Task: estimate the r2SCAN meta-GGA result for rhombohedral Yb₂Zn₁₇ [R3̄m, rhombohedral].
Answer: rise of the phonon-limited resistivity with temperature at 300 K in r2SCAN 0.351 % per K